Calculated properties

Formula, Symmetry, Case, Theory, Remark, γ_surf [J/m^2], observed
SrPtGa3, I4mm, "(100) surface, 8.7 Å film", DFT (r2SCAN), -, 0.94, -
TaNb10, C2/m, "(001) surface, 14.1 Å film", HSE12s, doubtful: it includes the strain energy of another functional's geometry, 2.45, -
AlGa₃PAs₃, P3m1, "(11-20) surface, 9.9 Å thin film", DFT (r2SCAN), -, 0.69, -
GaRuCrV, F-43m, "(110) surface, 8.4 Å thin film", WC, doubtful: it includes the strain energy of another functional's geometry, 2.31, -
AuScSi, P-6m2, "(11-20) surface, 4.2 Å thin film", PET-MAD-S 1.6 (machine-learned potential), -, 1.50, -
Cr₆Ta₇, R-3m, "(10-11) surface, 8.4 Å thin film", DFT (r2SCAN), -, 3.24, -
Co₄Rh, R-3m, "(10-11) surface, 4.4 Å thin film", optB88-vdW, doubtful: it includes the strain energy of another functional's geometry, 2.79, -
CrInO₃, R-3, "(0001) surface, 9.4 Å thin film", SevenNet-0 (machine-learned potential), -, 0.83, -
Ni₂RhTe₆, P-31m, "(11-20) surface, 6.7 Å thin film", DFT (r2SCAN), -, 0.57, -
FeRuLaP₂, I-4m2, "(100) surface, 7.8 Å thin film", DFT (r2SCAN), -, 1.69, -
In₃Sb₂, P-3m1, "(10-10) surface, 12.7 Å thin film", DFT (r2SCAN), -, 0.38, -
FeZn2, Cmcm, "(001) surface, 8.4 Å film", HISS, doubtful: it includes the strain energy of another functional's geometry, 1.12, -
TaCrC₂, P4/mmm, "(110) surface, 10.8 Å thin film", DFT (r2SCAN), doubtful: it includes the strain energy of another functional's geometry, 1.86, -
AgAuS2, C2/m, "(010) surface, 5.4 Å film", DFT-LDA, doubtful: it includes the strain energy of another functional's geometry, 1.20, -
Bi₂KRbO₄, C2, "(100) surface, 9.8 Å thin film", SevenNet-0 (machine-learned potential), -, 0.38, -
indium(III) phosphide, -, "(110) surface, 6.2 Å thin film", DFT (PBEsol), -, 0.74, "surface energy = 0.86 J/m² (single crystal, (110) face, indentation bend fracture)"
Zr2S3, R-3, "(11-20) surface, 6.1 Å film", r2SCAN+SOC, doubtful: it includes the strain energy of another functional's geometry, 0.72, -
AuZr₈, I4/mmm, "(100) surface, 14.3 Å thin film", PET-OMAD-S (machine-learned potential), -, 1.83, -
CoNi2Al4, R-3m, "(0001) surface, 19.4 Å film", DFT (PBEsol), -, 1.77, -
L12 Fe3Pt, Pm-3m, "(311) surface, 4.4 Å film", r2SCAN+rVV10, doubtful: it includes the strain energy of another functional's geometry, 2.52, -
Al₇In₆, R-3m, "(10-11) surface, 9.5 Å thin film", DFT (PBEsol), -, 0.67, -
W₂TaTi, Imm2, "(010) surface, 6.8 Å thin film", DFT (PBEsol), -, 2.95, -
La2TaN3O, Immm, "(100) surface, 7.9 Å film", HISS, doubtful: it includes the strain energy of another functional's geometry, 1.32, -
Rh₂Ta, Cmcm, "(001) surface, 9.7 Å thin film", r2SCAN+SOC, doubtful: it includes the strain energy of another functional's geometry, 2.67, -
Mg2Pt3Pd8, P-1, "(010) surface, 5.9 Å film", rev-vdW-DF2, doubtful: it includes the strain energy of another functional's geometry, 1.86, -
Rb2CuVS4, Fddd, "(010) surface, 6.6 Å film", DFT (PBEsol), -, 0.24, -
AlCoMn₂, P4mm, "(110) surface, 4.0 Å thin film", SevenNet-l3i5 (machine-learned potential), -, 1.77, -
rutile germanium oxide, P4₂/mnm, "(100) surface, 4.4 Å thin film", MACE-MPA-0 (machine-learned potential), -, 0.84, -
NiVGe, P2₁/m, "(010) surface, 12.1 Å thin film", PET-OMat-S (machine-learned potential), -, 1.86, -
SnPb₄SeTe₄, R-3m, "(11-20) surface, 9.0 Å thin film", SOGGA, doubtful: it includes the strain energy of another functional's geometry, 0.35, -
Heusler GaCo₂V, -, "(110) surface, 8.0 Å thin film", DFT-LDA, doubtful: it includes the strain energy of another functional's geometry, 2.28, -
WPt3, Pmmn, "(001) surface, 9.7 Å film", DFT (PBEsol), -, 2.16, -